| Formula | Space group | Case | Theory | Bond distance r_Ga–P (bond with the largest elongation, shear strain 0%) [Å] | Bond distance r_Ga–P (bond with the largest elongation, shear strain 1.4%) [Å] | Bond distance r_Ga–P (bond with the largest elongation, shear strain 3.5%) [Å] | Bond distance r_Ga–P (bond with the largest elongation, shear strain 7%) [Å] | Bond distance r_Ga–P (bond with the largest elongation, shear strain 10.5%) [Å] | Bond distance r_Ga–P (bond with the largest elongation, shear strain 14%) [Å] |
|---|---|---|---|---|---|---|---|---|---|
| GaP | F-43m | in shear on (111) along [11-2], other stresses relaxed | r²SCAN | 2.361 | 2.361 | 2.362 | 2.366 | 2.371 | 2.378 |